L-antimony(III) oxyfluoride [#62], mobile electrons by HSE06 + SOC -> highest power factor over relaxation time (300 K) 8.1 ×10¹⁰ W/(m K² s), highest power factor over relaxation time (600 K) 27 ×10¹⁰ W/(m K² s), highest power factor over relaxation time (900 K) 52 ×10¹⁰ W/(m K² s)
Nb4SnBa6O18 [#166], free holes by HSE06 + SOC -> highest power factor over relaxation time (300 K) 14 ×10¹⁰ W/(m K² s), highest power factor over relaxation time (600 K) 20 ×10¹⁰ W/(m K² s), highest power factor over relaxation time (900 K) 23 ×10¹⁰ W/(m K² s)
C12H12CdN12 [P-1], holes by HSE06 + SOC (remark: The holes are so heavy that they may hop rather than move in bands, which the calculation assumes) -> Seebeck coefficient at 600 K (doping 1e+18 per cm³) 817 μV/K, Seebeck coefficient at 600 K (doping 1e+19 per cm³) 619 μV/K, Seebeck coefficient at 600 K (doping 1e+20 per cm³) 421 μV/K, Seebeck coefficient at 600 K (doping 1e+21 per cm³) 226 μV/K
mozartite CaMnSiO5H by r2SCAN+U and HSE06 -> electronic permittivity 3.47, ionic permittivity 6.38, refractive index 1.86, birefringence 0.117, reflectance below the gap 0.091, electronic polarisability 9.95 Å³ per formula unit; vs experiment: refractive index 1.84 (mozartite, at 589 nm, least principal value)
V2ZrSr3O9 [#5] by r2SCAN+U and HSE06 -> highest polar longitudinal frequency 843 cm-1
Sr2Bi2O5 [P21/c], at 300 K by DFT-r2SCAN -> lattice thermal conductivity 1.6 W/(m K), isotopically pure lattice thermal conductivity 1.6 W/(m K), lattice thermal conductivity in 100 nm grains 1.3 W/(m K), lattice thermal diffusivity 0.76 mm²/s, isochoric heat capacity 2.09 MJ/(m³ K), heat capacity weighted anharmonic linewidth percent of frequency 5.2
V2HfCaO8 [#119], 600 K by DFT-r2SCAN -> cubic forces at classical thermal displacements percent of harmonic 19, four phonon percent of heat carrying phonons scattering 14, tunnelling percent of conductivity 30
GaPt2Hf2Sb [#122] by r2SCAN + SOC (remark: The undoped crystal's own electrons and holes change the coefficient by 10 μV/K or more up to 10¹⁸ per cm³ at 900 K, and the second set's often at heavier doping and lower temperature too. Those values hang on the gap, and on giving electrons and holes the same relaxation time. HSE06 gives these bands a gap of 1.20 eV) -> undoped carriers of each sign (600 K) 8.3e+15 per cm³, undoped carriers of each sign (900 K) 4.4e+17 per cm³
C10H10MnN8O6 [#2] by r2SCAN+rVV10 (remark: without LO-TO splitting) -> highest zone-center phonon 3430 cm⁻¹
Zn3Se2S [Cc], at 600 K by DFT-r2SCAN -> frequency below which heat is carried (50%) 38 cm-1, frequency below which heat is carried (90%) 87 cm-1
GaAg2BO4 [#82], mobile electrons by HSE06 + SOC -> Seebeck coefficient at 600 K (doping 1e+18 per cm³) -447 μV/K, Seebeck coefficient at 600 K (doping 1e+19 per cm³) -253 μV/K, Seebeck coefficient at 600 K (doping 1e+20 per cm³) -94 μV/K
WTe2 (tungsten ditelluride) [#187] by DFT-r2SCAN (remark: signs depend on the cell's orientation) -> second-harmonic coefficient (d22) 7.00 pm/V
YVSe4 [P-1] by r2SCAN+rVV10 -> rms displacement at 298 K (Se, a) 0.130 Å, rms displacement at 298 K (Se, b) 0.143 Å, rms displacement at 298 K (Se, c) 0.140 Å
NaGaCr2O8 [C2/m] by DFT-r2SCAN -> formation energy -1.93 eV per atom
InCl (indium(I) chloride) [#63] by r2SCAN+rVV10 (remark: has imaginary modes) -> most imaginary phonon frequency -32 cm-1, highest phonon frequency 205 cm-1, highest longitudinal phonon frequency at gamma 205 cm-1
ordered ZnTe0.125Se0.875 [#216] by DFT-r2SCAN -> highest phonon frequency 242 cm-1, highest longitudinal phonon frequency at gamma 242 cm-1, mean phonon frequency 150 cm-1, Debye temperature of the mean phonon frequency 287 K, widest phonon gap 0 cm-1, zero point energy 27.8 meV/atom
Sr3LiAs2H [#62] by DFT-r2SCAN -> vibrational free energy (50 K) 46 meV/atom, vibrational free energy (100 K) 42 meV/atom, vibrational free energy (200 K) 22 meV/atom, vibrational free energy (298 K) -6 meV/atom, vibrational free energy (600 K) -134 meV/atom, vibrational free energy (1000 K) -361 meV/atom
ScGeTaO6 [#102], 600 K by DFT-r2SCAN -> median free path (heat carriers) 18 nm, median speed (heat carriers) 3.3 km/s, median lifetime (heat carriers) 4.8 ps
GaSeF [#58] by r2SCAN+rVV10 and r2SCAN -> electron Frohlich coupling 1.34, electron polaron binding 40 meV, electron polaron mass 0.35 m_e, hole Frohlich coupling 3.05, hole polaron binding 95 meV, mean longitudinal polar phonon 29 meV
GaBaTeO6 [#163] by DFT-r2SCAN -> rms displacement along one axis at 0 K (Ba) 0.040 Å, rms displacement along one axis at 0 K (Ga) 0.041 Å, rms displacement along one axis at 0 K (Te) 0.034 Å, rms displacement along one axis at 0 K (O) 0.061 Å
BeCdGe2As4 [I-4], holes by r2SCAN + SOC (remark: The undoped crystal's own electrons and holes change the coefficient by 10 μV/K or more up to 10¹⁸ per cm³ at 600 K and up to 10¹⁹ at 900 K, and the second set's often at heavier doping and lower temperature too. Those values hang on the gap, and on giving electrons and holes the same relaxation time. r2SCAN usually makes a gap too narrow. HSE06 gives these bands a gap of 0.91 eV) -> Seebeck coefficient at 600 K (doping 1e+18 per cm³) 514 μV/K, Seebeck coefficient at 600 K (doping 1e+19 per cm³) 349 μV/K, Seebeck coefficient at 600 K (doping 1e+20 per cm³) 187 μV/K, Seebeck coefficient at 600 K (doping 1e+21 per cm³) 82 μV/K
ordered Mg0.8Cd0.2S [#119], 600 K by DFT-r2SCAN -> frequency below which heat is carried in 100 nm grains (50%) 100 cm-1, frequency below which heat is carried in 100 nm grains (90%) 187 cm-1
CoSi3P3 [#4] by DFT-r2SCAN -> highest phonon frequency 521 cm-1, highest longitudinal phonon frequency at gamma 521 cm-1, mean phonon frequency 327 cm-1, Debye temperature of the mean phonon frequency 627 K, widest phonon gap 6 cm-1, zero point energy 60.8 meV/atom
BiTeO4 [#5] by DFT-r2SCAN -> largest Pockels coefficient 10.3 pm/V, largest n3r 124 pm/V, largest n3r over the permittivity along the field 3.14 pm/V
BeSiAsP [#9], free holes by r2SCAN + SOC -> Seebeck coefficient at 900 K (doping 1e+18 per cm³) 669 μV/K, Seebeck coefficient at 900 K (doping 1e+19 per cm³) 474 μV/K, Seebeck coefficient at 900 K (doping 1e+20 per cm³) 282 μV/K, Seebeck coefficient at 900 K (doping 1e+21 per cm³) 119 μV/K
ZnSr2N2 [#139], mobile electrons by HSE06 + SOC -> Seebeck coefficient at 900 K (doping 1e+18 per cm³) -651 μV/K, Seebeck coefficient at 900 K (doping 1e+19 per cm³) -457 μV/K, Seebeck coefficient at 900 K (doping 1e+20 per cm³) -288 μV/K, Seebeck coefficient at 900 K (doping 1e+21 per cm³) -177 μV/K
Ca3(BH4)3(BO3) [Cmc21] by DFT-r2SCAN -> largest shear thickness coupling k2 1.5 %, largest clamped film e31f 0.20 C/m², largest harvesting figure 0.55 GPa
CoSbS [Pbca] by HSE06 + SOC -> undoped carriers of each sign (900 K) 1.4e+17 per cm³
GeSeS [#25], 300 K by r2SCAN+rVV10 -> frequency below which heat is carried (50%) 59 cm-1, frequency below which heat is carried (90%) 129 cm-1
ordered W0.875Mo0.125Se2 [#187] by r2SCAN + SOC (remark: The undoped crystal's own electrons and holes change the coefficient by 10 μV/K or more up to 10¹⁸ per cm³ at 900 K, and the second set's often at heavier doping and lower temperature too. Those values hang on the gap, and on giving electrons and holes the same relaxation time. r2SCAN usually makes a gap too narrow. HSE06 gives these bands a gap of 1.40 eV) -> undoped conductivity over relaxation time (600 K) 0.00030 ×10¹⁸ per Ω m s, undoped conductivity over relaxation time (900 K) 0.017 ×10¹⁸ per Ω m s
HgAgSBr [#51] by r2SCAN + SOC -> undoped carriers of each sign (900 K) 5.3e+15 per cm³
GdRbSe2 [#166] by r2SCAN+rVV10 -> nearest neighbours (Gd–Se) 2.91 Å, nearest neighbours (Rb–Se) 3.41 Å